Calculated properties

LuSn2(001) surface (Cmcm, no. 63), 6.4 Å thick film
functional: BEEF-vdW
work function: 4.14 eV